Calculated properties

r²SCAN+D4 run on tetragonal CsRbAgCl7 in I-4m2, tetragonal finished: volume = 30.0 Å³ per atom
DFT-PBEsol run on orthorhombic RhPtZnCd in Pmmm, orthorhombic finished: volume = 15.0 Å³ per atom
DFT-r2SCAN run on tetragonal Sr2SSe in P4/mmm, tetragonal, under biaxial strain of -0.75% in the (110) plane finished: volume = 28.9 Å³ per atom
DFT-r2SCAN run on NbW3 in Immm finished: volume = 16.3 Å³ per atom
PET-OMat-S (machine-learned potential) run on tetragonal VW2MoSi8 in P4/mmm, tetragonal finished: volume = 13.5 Å³ per atom
DFT-r2SCAN run on Sr2AlO3H in I4mm, -3% biaxial strain in the (110) plane finished: volume = 12.3 Å³ per atom
SevenNet-0 (machine-learned potential) run on rhombohedral BaHfSb2 in R-3m, rhombohedral finished: volume = 32.9 Å³ per atom
DFT-HSE06 run on monoclinic CsAgO2 in C2/c, monoclinic finished: volume = 24.9 Å³ per atom
DFT-r2SCAN run on trigonal Nb2W3C2N3 in P3m1, trigonal finished: volume = 10.6 Å³ per atom
DFT-PBEsol run on orthorhombic V3Cu in Cmmm, orthorhombic, external pressure of 5 GPa finished: volume = 12.2 Å³ per atom
MACE-MPA-0 (machine-learned potential) run on rhombohedral SrBi2In2O7 in R32, rhombohedral finished: volume = 20.7 Å³ per atom
PET-OMAD-S (machine-learned potential) run on Mg6Tl2N in Fm-3m finished: volume = 19.2 Å³ per atom